Simulation summary

With rev-vdW-DF2, we obtain for Bi4Se3Te3 [C2/m, #12] a density of 7.478 g/cc, a mean NN distance of 2.977 Å, a cell length a of 20.46 Å, a b-axis lattice constant of 4.294 Å, a lattice parameter c of 7.399 Å and a lattice parameter β (conventional cell) of 95.92 °. Calculations on ScBiFe2O6 [R3, #146] (alternating spin-up and spin-down (0001) planes) with vdW-DF-cx yield a V/N of 11.5 Å³/atom. With PET-OMat-S (machine-learned potential), we obtain for NbZrSi2O8 [I-4m2, #119] (uniaxial strain ε = +2.4% along [001]) a V/N of 11.2 Å³/atom. Calculations on LiBGeO4 [I-4, #82] (sheared by +4.5% between the [110] and [001] axes) with MACE-MPA-0+D3(BJ) (machine-learned potential) yield an E_strain of 4.617 meV atom⁻¹ and a τ_shear of 3.244 GPa.